Calculated properties

According to WC, RbKNaSb (F-43m) (remark: doubtful: it includes the strain energy of another functional's geometry) has an E_form of -0.41 eV per atom.
According to DFT-PBEsol, the point defect Hf_Ta in ZrTaN3 (Pnma) (1 in every 8 substituted) has a substitutional energy of -0.03 eV.
At the PBEsol+DMFT level, Mg2Co4As3P (Amm2) shows a maximum dynamically screened moment of a d shell in the paramagnetic state of 0.246 Bohr magnetons, a largest instantaneous d-shell magnetic moment of 1.362 Bohr magnetons and a quasiparticle mass enhancement of 1.448.
According to N12, the (001) surface of InTaO4 (C2/m) (19.9 Å film) has a calculated electronic band gap of 2.56 eV.
At the mBEEF level, Sc3NiIn2 (P4/mmm) shows a total magnetic moment per atom of 0.10 μ_B/atom.
At the AM05 level, VRuTe3 (R-3) (remark: doubtful: it includes the strain energy of another functional's geometry) shows an E_form of -0.20 eV per atom.
According to DFT-PBEsol, Mg6VZnO8 (P4/mmm) has a density of electronic states g(E) within roughly 0.4 eV on either side of the Fermi level of 0.097 states/eV per atom, a spin polarisation of the electronic states near the Fermi level of 89.39 % and a largest local magnetic moment (spin contribution) of 2.265 Bohr magnetons.
According to DFT-HSE06, the (101) surface plane of K2SCl4Br2 (I4/m) (11.3 Å thin film) has a surface formation energy of 0.06 J/m^2.
According to DFT-HSE06, Pd15SiAl16 (Fm-3m) has a density of electronic states g(E) within roughly 0.4 eV on either side of the Fermi level of 0.240 states/eV per atom.
According to DFT-HSE06, Ca2Mg25Sc18Ru9 (Cmmm) (middle pair) (remark: doubtful: it includes the strain energy of another functional's geometry) has a pair binding energy (negative = bound) of -0.142 eV.
According to WC, the point defect Os_Fe in FeAl3Si2 (Pbcn) (1 in every 4 substituted) (remark: doubtful: it includes the strain energy of another functional's geometry) has a substitutional energy of -0.10 eV.
At the DFT-r2SCAN level, the point defect In_Cd (site 2 of 2) in MgCd2Hg2Te5 (Cm) (1 in every 6 substituted) shows a lattice parameter a of 8.100 Å, a lattice constant b of 4.671 Å, a unit cell dimension c of 18.93 Å, a mean dopant-site bond length (CN = 4) of 2.891 Å and a lattice volume change on a per-atom basis of 1.188 %.
At the DFT-r2SCAN level, Nb16CuPt (Cmmm) shows a theoretical density of 9.202 g/cc, an average nearest-neighbour interatomic distance of 2.793 Å, a lattice parameter a of 9.928 Å, a lattice constant b of 13.80 Å, a unit cell dimension c of 4.598 Å and an average distance from Pt to its 8 nearest neighbors of 2.822 Å.
According to PET-OMAD-S+D3(BJ) (machine-learned potential), a sheet of BiSbSe2Te (R3m) (1 layer) has a cleavage energy of 0.69 J/m^2.
According to DFT (LDA), Na2TeF6 (P312) has an electron effective mass of 1.57 m₀.
According to PET-OMAD-S (machine-learned potential), Lu substituting for Y in YVO4 (I41/amd) (1 in 6) has a substitutional energy of 2.72 eV.
At the DFT-PBEsol level, the (010) surface plane of Ba2Bi2O2Te3 (C2/m) (4.3 Å thin film) shows a surface formation energy of 0.39 J/m^2.
According to DFT (LDA), Ag3AsO4 (P-43n) has a density of electronic states g(E) within roughly 0.4 eV on either side of the Fermi level of 0.326 states/eV per atom.
According to DFT-HSE06, a neutral Ag-on-Cu antisite in AgCu2BiF8 (I422) (24-atom cell, from the pure elements) (remark: doubtful: it includes the strain energy of another functional's geometry) has a formation energy E_f of 2.29 eV.
According to r2SCAN+D3(BJ), a sheet of CoC4N2H8O4 (C2/m) (1 layer) has a largest local magnetic moment (spin contribution) of 2.646 Bohr magnetons.
According to TM, the neutral point defect S_Sn in PbSn4S5 (I4) (supercell size: 30 atoms, reference: pure elements) (remark: doubtful: it includes the strain energy of another functional's geometry) has a formation energy E_f of 0.78 eV.
According to MS-PBEl, 211 MAX phase Nb2AlC has a density of electronic states g(E) within roughly 0.4 eV on either side of the Fermi level of 0.362 states/eV per atom.
According to DFT-r2SCAN, ordered Ba5As1.5P1.5 (Amm2) has an average distance from P to its 7 nearest neighbors of 3.368 Å.
According to DFT-r2SCAN, the neutral point defect v_Mo in Mg3MoO6 (R3) (supercell size: 70 atoms, reference: pure elements) has a formation energy E_f of 15.91 eV.